First-principles data

With HSEsol, we obtain for cubic perovskite SnCaO3 a theoretical band gap of 3.46 eV. As measured, SnCaO3 (orthorhombic perovskite) has a band gap of 4.4 eV.
Calculations on Si2GeO6 (space group C222) with revPBE (remark: doubtful: it includes the strain energy of another functional's geometry) yield a formation energy of -2.23 eV per atom.
With r²SCAN, we obtain for TiHfSi2O8 (space group Immm) an electron effective mass of 0.90 electron masses.
With LDA, we obtain for NiCo2Si6 (space group Cmcm) a density of states within about 0.4 eV of the Fermi level of 0.260 states/eV per atom.
Calculations on GaAlNd2O6 (space group R-3) (+1.5% equibiaxial strain in (0001)) with revTPSS yield a magnetic moment of 0.60 μB per atom.
Calculations on Zr2CaSrO6 (space group Imm2) (at 10 gigapascals) with LDA yield a lattice constant a of 5.607 Å, a lattice constant b of 7.830 Å, a lattice constant c of 5.630 Å, a density of 5.457 g/cm³, a mean distance to the nearest neighbour of 2.094 Å and a shortest distance from O to its first shell of neighbours of 2.037 Å.
With r²SCAN, we obtain for NiSi2 (space group Fm-3m) (-1.5% equibiaxial strain in (111)) a density of states at the Fermi level of 0.269 states/eV per atom, a mean Fermi velocity of 6.418 10⁵ m/s, an energy relative to the unstrained cell of 6.413 meV/atom and a mean in-plane stress, positive in tension of -5.347 GPa.
With GFN1-xTB (tight binding), we obtain for ordered AlP0.75As0.25 (space group I-42m) a shear modulus (Hill average) of 35.98 GPa, a Young's modulus (Hill average) of 92.06 GPa, an elastic constant C11 of 101.2 GPa, an elastic constant C12 of 53.69 GPa, an elastic constant C13 of 53.71 GPa and an elastic constant C33 of 100.8 GPa.